| Crystal | Symmetry | Case | Method | Result |
|---|---|---|---|---|
| ZrPd5Ag2 | I4/mmm | - | DFT (PBEsol) | min. optical phonon freq. at Γ (imag. as negative) 107.9 cm⁻¹ |
| ordered Mg0.4Zn0.6S0.8Se0.2 (100) | I-4m2, #119 | 7.8 Å thick film | optPBE-vdW | E_vac − E_CBM 3.79 eV |